Simulation summary

Crystal & System & Functional & Remark & Shortest bond from adsorbate P to surface Ni [angstrom] \\
\hline
PH3 on clean NiSi(010) (Pnma setting, b the shortest axis) & molecular adsorption, coverage 0.89 nm⁻² & rev-vdW-DF2 & the thin slab distorts; the surface is metastable, as it has a lower form; at best metastable, as a reacted form is lower in r2SCAN+rVV10 & 2.21 \\